Computed values

beta-lithium nitride, uniaxially strained by +1.5% along [1-100] | WC | strain-induced change in total energy: 0.578 meV atom⁻¹ | uniaxial tensile stress (negative in compression): 1.358 GPa
rocksalt lanthanum phosphide (Fm-3m), 2 GPa | BLYP (remark: without LO-TO splitting) | highest optical phonon frequency at Γ: 155 1/cm